DFT results

## BiSSbTe2 (P1), V_Sb[0] (3-fold site), 30-atom supercell, elemental reference states
DFT-LDA results
remark: doubtful: it includes the strain energy of another functional's geometry
formation energy E_f: 1.74 eV

## GaPt2Zr2 (C2/c), (100) surface, film thickness 17.7 Å
r2SCAN meta-GGA results
average DOS within approximately ±0.2 eV of the Fermi level: 0.732 states/eV per atom

## AuLi2Sn2 (Fddd), Ag_Au, site fraction 1/6
PET-OMat-S (machine-learned potential) results
ΔE_sub: 0.70 eV

## As4BCs6Ga (C2)
PET-OMat-S (machine-learned potential) results
remark: doubtful: it relaxed to a cell whose proportions differ from the given one's by over 8%
polycrystalline shear wave velocity: 1.077 km s⁻¹
ΘD (elastic): 101.4 K